[HSE06@PBE] γ-P3N5 [Imm2], -1.2% uniaxial strain along [001]: theoretical min. direct gap = 4.768 eV
[RPBE] Mg2SiO4 [I4/mmm]: theoretical min. direct gap = 4.374 eV [observed: Mg2SiO4 (forsterite, Pnma): band gap 8.8 eV (298 K, approximate value)]
[GW (G₀W₀@PBEsol)] TiSiO4 [Cmmm]: theoretical min. direct gap = 2.941 eV
[r2SCAN+SOC] FeS2 [Pnnm], using the FeSe2 cell parameters: theoretical min. direct gap = 1.269 eV